First-principles data

DFT-r2SCAN predicts that Al on Ti's site in rutile TiO2 [P42/mnm] (charge -1, atom: Ti with 6 O at 1.92 to 2.06 Å, 3.5 Å from the defect) has a net Bader charge on Ti in the ground state of 2.33 e and a shift in the QTAIM atomic charge of Ti from its value in the defect-free crystal of -0.01 e.
PBE0-D3(BJ)//ωB97X-D3(BJ) gives SiHFCl⁺ formation from gas-phase SiHF2Cl (e⁻ + SiHF2Cl → SiHFCl⁺ + F + 2e⁻) (remark: not checked against measurements) a thermodynamic threshold (T = 0 K) of 14.70 eV.
DFT-HSE06 gives Ga substituting for Si in low quartz (silica) (spin magnetic moments of 1 and 0 μB in charge states 0 and -1, respectively) an offset ΔQ of the potential energy curve minima for charge states 0 and -1 of 2.71 amu^½ Å and a max. atomic displacement, 0/-1 of 0.21 Å.
HSE06 on r2SCAN geometries gives an O atom (bonded to 3 Ga; 3.85 Å from the defect) (the lower in coupling of 2 such) at interstitial H (charge +1; as a hydroxyl; nearest metals Ga at 2.4 Å, Ga at 2.6 Å, In at 2.7 Å, Ga at 2.9 Å and Ga at 3.6 Å) in amorphous oxide of In and Ga in the atomic ratio 1:5 (remark: such values missed their lab check; a learned potential made the glass) a NQCC C_Q for ¹⁷O of 4.84 MHz.
PBE0-D3(BJ) gives the gas-phase reaction TaF4(NMe2) → TaF3(NMe2) + F a bond-breaking enthalpy at 298 K of 570.2 kJ/mol and a reaction entropy at 298 K and 1 bar of 144 J/(mol K).
DFT-r2SCAN predicts that Ge on Zr's site in monoclinic ZrO2 [P21/c] (net spin 0 μB at charge 0 and 1 μB at charge -1) (remark: one charge is never the lowest (negative U); from an extrapolated curve; such values missed their lab check) has a lattice relaxation energy in charge state -1, starting from the relaxed structure of charge state 0 of 1.41 eV and an electron–phonon coupling strength (Huang–Rhys factor) in charge state -1, from the geometry of charge state 0 of 46.
r2SCAN+rVV10 predicts that tetragonal (P42/nmc) HfO2 with Y on 12.5% of the cation sites and compensating vacancies on 3.12% of the O sites, with the dopants clustered on neighbouring sites (stress-free, Hf28Y4O62 cell) (remark: not checked against measurements) has a shortest axis of the pseudocubic unit cell of 5.082 Å, an intermediate edge length of the pseudocubic cell of 5.090 Å and a longest pseudocubic lattice parameter of 5.158 Å.
RPBE ΔSCF on r2SCAN+rVV10 geometries predicts that a Cl atom (bonded to 3 Ir of the surface) of reacted InCl3 (split into Cl2In (on Ir) and Cl (on Ir)) on adsorbate-free Ir(111) (0.98 nm⁻² coverage) (remark: not checked against measurements; other products may be lower) has a Cl 2p3/2 binding energy shift relative to Cl bonded to In in gas-phase InCl3 (work function of the adsorbate-free surface added) of -1.66 eV.